DFT results

| Compound | System | Method | Remark | Result |
|---|---|---|---|---|
| OH-terminated a-SiO2, 4.1 OH/nm² | etch step (*O)3Si(OH) + HF(g) + NH3(g) → (*O)2SiF(OH) + *OH + NH3(g) (HF breaking the Si-O back bond, with NH3 as the proton's relay), starting geometry around one Si atom: Si-O bonds of 1.60, 1.63, 1.64 and 1.64 Å, in a cell of 1.45 nm² | r²SCAN+rVV10 | one patch of a glass that a learned potential made; one site of one small amorphous model; the surface is metastable, as it has a lower form | zero-point correction to the co-adsorption energy of both molecules before reaction 0.17 eV; ZPE(separated products) − ZPE(separated reactants) 0.09 eV |
| β-Si3N4(10-10) with 4.5 NH2 and 4.5 NH per nm² | etch step (*N)2SiF2 + HF(g) + NH3(g) → (*N)SiF3 + *NH + NH3(g) (HF breaking the Si-N back bond, with NH3 as the proton's relay; once the site has reacted with 1 HF), 1.32 nm² cell | r²SCAN+rVV10 | - | zero-point correction to the co-adsorption energy of both molecules before reaction 0.15 eV; ZPE(separated products) − ZPE(separated reactants) 0.12 eV |
| hydroxylated (-111)-oriented monoclinic HfO2 bearing 2.3 terminal hydroxyls and 2.3 bridging hydroxyls (OH) per nm² | etch step *Hf + *OH + HF(g) + H2O(g) → *Hf-F + H2O(g) + H2O(g) (HF turning OH into H2O, with H2O as the proton's relay), 1.31 nm² slab cell | r²SCAN+rVV10 | - | zero-point correction to the co-adsorption energy of both molecules before reaction 0.22 eV; ZPE(separated products) − ZPE(separated reactants) 0.00 eV |
| AlN(10-10) passivated with NH2 on Al and H on N, one on each top-layer atom | reaction N-AlMe(OiPr)* + NH3 + NH3 → N-Al(NH2)(OiPr)* + CH4 + NH3 (co-reactant's ligand exchange; following N-H* + AlMe2(OiPr) → N-AlMe(OiPr)* + CH4; the grafted Al is bonded to one N and one NH2 of the surface), in-plane supercell area 0.93 nm² | r²SCAN+rVV10 | - | zero-point correction to the co-adsorption energy of both molecules before reaction 0.16 eV; ZPE contribution to the overall reaction energy, with reactants and products both at infinite separation -0.02 eV |